Simulation summary

indium gallium zinc oxide in P2/m, Al$_\text{Ga}$-V$_\text{Zn}$ complex, cation-ordered structure, total magnetic moment 1 μB for q = +1 and 0 μB for q = 0 by DD-r2SCAN (remark: one charge is never the lowest (negative U); from an extrapolated curve; such barriers missed their lab check, and real ones can be far lower) → classical activation energy for hole capture at charge 0, from the CC diagram 0.05 eV
rutile titanium(IV) oxide, Ir$_\text{Ti}$, spin magnetic moments of 2 and 3 μB in charge states +3 and +2, respectively by HISS (remark: the spin is unsure; the carrier changes its orbital on the way; depends on the cell's size; the host also self-traps holes; from an extrapolated curve; such barriers missed their lab check, and real ones can be far lower) → classical activation energy for hole capture at charge +2, from the CC diagram 0.03 eV
β-gallium sesquioxide, Sn$_\text{Ga}$-V$_\text{O}$ complex, on the 6-fold O-coordinated Ga site (mean Ga–O 2.00 Å) and the 4-fold Ga-coordinated O site (mean O–Ga 2.01 Å), magnetic moment 1 μB in the +2 charge state and 0 μB in the +1 state, metastable configuration for charges +2 and +1 by HSE06 (remark: one charge is never the lowest (negative U); the pair isn't bound at some charges; the host also self-traps holes; such barriers missed their lab check, and real ones can be far lower) → classical activation energy for hole capture at charge +1, from the CC diagram 0.31 eV, hole capture barrier from Marcus theory (initial charge state +1) 0.32 eV
wurtzite aluminium nitride in P6$_{3}$mc, Si$_\text{Al}$-V$_\text{N}$ complex, spin magnetic moments of 0 and 1 μB in charge states +2 and +1, respectively by r2SCAN (remark: the pair isn't bound at some charges; from an extrapolated curve; such barriers missed their lab check, and real ones can be far lower) → classical e⁻ capture barrier (CCD curve crossing, q$_{initial}$ = +2) 0.62 eV
rhombohedral lanthanum aluminium oxide, N$_\text{O}$, spin magnetic moments of 2 and 1 μB in charge states +1 and 0, respectively by DD-r2SCAN (remark: one charge is never the lowest (negative U); the spin is unsure; the carrier changes its orbital on the way; such barriers missed their lab check, and real ones can be far lower) → classical activation energy for hole capture at charge 0, from the CC diagram 0.14 eV, hole capture barrier from Marcus theory (initial charge state 0) 0.10 eV
HfO2 in Pca21, Mg on Hf's site, net spin 0 μB at charge 0 and 1 μB at charge -1 by r2SCAN (remark: one charge is never the lowest (negative U); one vibration describes it poorly; such barriers missed their lab check, and real ones can be far lower) → classical activation energy for hole capture at charge -1, from the CC diagram 0.55 eV
4H-carborundum, P$_\text{Si}$-V$_\text{C}$ complex, cubic-like C and Si lattice sites, q = +2: m$_{tot}$ = 1 μ_B, q = +1: m$_{tot}$ = 0 μ_B, metastable geometry used for q = +1 by HSE06 (remark: such barriers missed their lab check, and real ones can be far lower) → classical e⁻ capture barrier (CCD curve crossing, q$_{initial}$ = +2) 2.36 eV, electron capture barrier from Marcus theory (initial charge state +2) 1.67 eV, classical activation energy for hole capture at charge +1, from the CC diagram 0.14 eV, hole capture barrier from Marcus theory (initial charge state +1) 0.14 eV
wurtzite zinc monoxide in P6$_{3}$mc, C$_\text{O}$, spin magnetic moments of 2 and 1 μB in charge states 0 and -1, respectively by HISS (remark: the carrier changes its orbital on the way; from an extrapolated curve; such barriers missed their lab check, and real ones can be far lower) → classical activation energy for hole capture at charge -1, from the CC diagram 1.26 eV